DFT results

MgTi2N3 (space group Immm) by r2SCAN, for the best-conducting or the mean polarisation (remark: above a zero of ε1 at 1.79 eV that is too damped to count) => energy of the lowest plasmon for the best-conducting or the mean polarisation 10.88 eV
Zn$_{15}$Mg$_{2}$Na$_{2}$ (space group R$\bar{3}$m, No. 166) by r2SCAN, for the best-conducting or the mean polarisation => energy of the lowest plasmon for the best-conducting or the mean polarisation 11.64 eV
WK$_{12}$O$_{6}$ (space group P2$_{1}$/c, No. 14) by r2SCAN, for the best-conducting or the mean polarisation => energy of the lowest plasmon for the best-conducting or the mean polarisation 2.31 eV
Bi$_{2}$GaBa$_{2}$P$_{2}$ (space group Cccm, No. 66) by r2SCAN, for the best-conducting or the mean polarisation => energy of the lowest plasmon for the best-conducting or the mean polarisation 2.25 eV
Li2SiSb (space group P4/mmm) by r2SCAN, for the best-conducting or the mean polarisation => energy of the lowest plasmon for the best-conducting or the mean polarisation 14.79 eV
Cu$_{2}$SCl (space group R3m, No. 160) by r2SCAN, for the best-conducting or the mean polarisation => energy of the lowest plasmon for the best-conducting or the mean polarisation 2.08 eV
SnBi8Se (space group R-3m) by r2SCAN+rVV10, for the best-conducting or the mean polarisation => energy of the lowest plasmon for the best-conducting or the mean polarisation 5.48 eV
PtTe6 (space group R-3) by r2SCAN+rVV10, for the best-conducting or the mean polarisation (remark: above a zero of ε1 at 6.17 eV that is too damped to count) => energy of the lowest plasmon for the best-conducting or the mean polarisation 17.74 eV
Ga$_{2}$ZnNi (space group P4$_{2}$/mnm, No. 136) by r2SCAN, for the best-conducting or the mean polarisation (remark: above a zero of ε1 at 0.54 eV that is too damped to count) => energy of the lowest plasmon for the best-conducting or the mean polarisation 14.10 eV
CaMg2Rh (space group Pnma) by r2SCAN, for the best-conducting or the mean polarisation => energy of the lowest plasmon for the best-conducting or the mean polarisation 7.49 eV
Zr3C2Cl2 (space group P-3m1), wavelength: 555, thickness: 200 by PBEsol, for the best-conducting or the mean polarisation (remark: above a zero of ε1 at 1.86 eV that is too damped to count) => energy of the lowest plasmon for the best-conducting or the mean polarisation 20.28 eV
Pd5B (space group P21/c) by r2SCAN, for the best-conducting or the mean polarisation (remark: above a zero of ε1 at 5.35 eV that is too damped to count) => energy of the lowest plasmon for the best-conducting or the mean polarisation 22.94 eV
MgIn2 (space group P4/nmm) by r2SCAN+rVV10, for the best-conducting or the mean polarisation => energy of the lowest plasmon for the best-conducting or the mean polarisation 11.19 eV
SnAuPtMg$_{2}$Sb (space group R3m, No. 160) by r2SCAN+rVV10, for the best-conducting or the mean polarisation => energy of the lowest plasmon for the best-conducting or the mean polarisation 2.17 eV
Ge2AsO6 (space group P42/mnm) by r2SCAN, for the best-conducting or the mean polarisation => energy of the lowest plasmon for the best-conducting or the mean polarisation 1.52 eV
AlK$_{6}$O$_{3}$ (space group P$\bar{1}$, No. 2) by r2SCAN, for the best-conducting or the mean polarisation => energy of the lowest plasmon for the best-conducting or the mean polarisation 2.44 eV
Na2Zn15Al2 (space group R-3m), wavelength: 633, thickness: 10 by PBEsol, for the best-conducting or the mean polarisation => energy of the lowest plasmon for the best-conducting or the mean polarisation 11.70 eV
CdAu$_{6}$Y$_{2}$ (space group I4/mmm, No. 139), wavelength: 633, thickness: 10 by r2SCAN, for the best-conducting or the mean polarisation (remark: above a zero of ε1 at 3.37 eV that is too damped to count) => energy of the lowest plasmon for the best-conducting or the mean polarisation 10.67 eV
RhHoGe$_{2}$ (space group Immm, No. 71) by r2SCAN, for the best-conducting or the mean polarisation (remark: above a zero of ε1 at 1.35 eV that is too damped to count) => energy of the lowest plasmon for the best-conducting or the mean polarisation 17.22 eV
WTiMg$_{3}$N$_{5}$ (space group Cm, No. 8) by r2SCAN, for the best-conducting or the mean polarisation => energy of the lowest plasmon for the best-conducting or the mean polarisation 1.57 eV
SnBaS (space group P4/nmm, No. 129) by r2SCAN+rVV10, for the best-conducting or the mean polarisation => energy of the lowest plasmon for the best-conducting or the mean polarisation 3.80 eV
GaCdHg$_{2}$Mg$_{4}$ (space group I4/mcm, No. 140) by r2SCAN, for the best-conducting or the mean polarisation => energy of the lowest plasmon for the best-conducting or the mean polarisation 10.42 eV
InPbBa$_{2}$O$_{6}$ (space group C2/m, No. 12) by r2SCAN+rVV10, for the best-conducting or the mean polarisation => energy of the lowest plasmon for the best-conducting or the mean polarisation 1.66 eV
Ti$_{2}$Mg$_{4}$O$_{3}$N$_{3}$ (space group P$\bar{3}$m1, No. 164), wavelength: 555, thickness: 200 by PBEsol, for the best-conducting or the mean polarisation (remark: above a zero of ε1 at 1.05 eV that is too damped to count) => energy of the lowest plasmon for the best-conducting or the mean polarisation 17.21 eV
Bi$_{4}$Sr$_{2}$BaKO$_{12}$ (space group P1, No. 1) by r2SCAN, for the best-conducting or the mean polarisation => energy of the lowest plasmon for the best-conducting or the mean polarisation 0.58 eV
Li2Hf6CON6 (space group Fm-3m) by r2SCAN, for the best-conducting or the mean polarisation => energy of the lowest plasmon for the best-conducting or the mean polarisation 1.77 eV
Ba$_{5}$C$_{24}$F$_{8}$ (space group P$\bar{3}$, No. 147) by r2SCAN, for the best-conducting or the mean polarisation (remark: above a zero of ε1 at 1.62 eV that is too damped to count) => energy of the lowest plasmon for the best-conducting or the mean polarisation 20.19 eV
Zn$_{15}$CdCu$_{20}$Mg$_{3}$Ca (space group R3m, No. 160), wavelength: 633, thickness: 10 by r2SCAN, for the best-conducting or the mean polarisation => energy of the lowest plasmon for the best-conducting or the mean polarisation 12.90 eV
TaTi$_{4}$N$_{4}$ (space group I4/m, No. 87) by r2SCAN, for the best-conducting or the mean polarisation (remark: above a zero of ε1 at 4.14 eV that is too damped to count) => energy of the lowest plasmon for the best-conducting or the mean polarisation 15.91 eV
AuPtTe$_{4}$ (space group P$\bar{3}$m1, No. 164), wavelength: 633, thickness: 10 by r2SCAN+D4, for the best-conducting or the mean polarisation (remark: above a zero of ε1 at 6.00 eV that is too damped to count) => energy of the lowest plasmon for the best-conducting or the mean polarisation 18.24 eV
Zr3C2Br2 (space group P-3m1) by r2SCAN, for the best-conducting or the mean polarisation (remark: above a zero of ε1 at 1.82 eV that is too damped to count) => energy of the lowest plasmon for the best-conducting or the mean polarisation 20.12 eV
Ti$_{2}$Zr$_{2}$LaSrBa$_{2}$N$_{8}$ (space group P4mm, No. 99) by r2SCAN+rVV10, for the best-conducting or the mean polarisation => energy of the lowest plasmon for the best-conducting or the mean polarisation 1.00 eV